| formula | case | theory | remark | result |
|---|---|---|---|---|
| Si(110), with one H on each top Si atom | reaction Si-H* + HfCl4 → Si-HfCl3* + HCl (ligand exchange on a hydrogen-ended surface), 1.25 nm² cell | ωB97M-V//r2SCAN+rVV10 | not checked against measurements | activation energy with respect to the adsorbed reactant 2.21 eV; ΔETS with reactants at infinite separation as reference 1.75 eV; reverse barrier from the adsorbed products 0.38 eV; energetic span of the reaction path, desorption included (largest rise from any state to a later one) 2.21 eV |
| amorphous SiO2 with 4.1 OH/nm² | reaction O-H* + SiMe2(tBu)(NMe2) → O-SiMe2(tBu)* + HNMe2 (SiMe2(tBu)(NMe2) = (tert-butyl)(dimethylamino)dimethylsilane), in-plane cell area 1.45 nm² | ωB97M-V//r2SCAN+rVV10 | r2SCAN+rVV10 missed its lab check on barriers; a lower path may exist; one patch of a glass that a learned potential made; the slab has a lower form | energy barrier with respect to the adsorbed state 0.70 eV; ΔE‡ relative to the separated reactants -0.35 eV |